Calculated properties

[PBEsol] CuMoO4 in Cmcm: largest single-site spin moment (m_max) = 0.625 μ_B
[r2SCAN+rVV10] ZnCuW2S8 in C2, monoclinic: volumetric mass density = 4.947 g/cm³, average nearest-neighbor distance = 2.255 angstrom, lattice parameter along the a axis = 7.465 angstrom, unit-cell edge length b = 16.19 angstrom, c = 5.483 angstrom, conventional unit-cell parameter β = 130.3 degrees
[mBEEF] Zr2NiCu in P21/m, (010) surface, 4.1 Å film: density of states N(E) averaged over approximately E_F ± 0.2 eV = 0.790 states/eV per atom
[PBEsol] DyNi4Cd in F-43m, cubic, substitutional La on the Dy site (LaDy), 1 in 4 (remark: not the ground state; doubtful): density of states N(E) averaged over approximately E_F ± 0.4 eV = 1.473 states/eV per atom, spin polarization near the Fermi level = -47.30 %
[PBEsol] Pt3Ag7(110) in Pmm2, orthorhombic, 9.2 Å film: E_vac − E_F = 4.98 eV
[optB88-vdW] 4H-niobium(IV) selenide in P-6m2, hexagonal: density of states N(E) averaged over approximately E_F ± 0.4 eV = 0.751 states/eV per atom
[PBEsol] Ba3CaFe2O9 in P-3m1, trigonal: largest single-site spin moment (m_max) = 2.127 μ_B
[SevenNet-l3i5 (machine-learned potential)] ordered NiGe0.5Si0.5 in P2_1/m, monoclinic: atomic volume = 12.9 Å³ per atom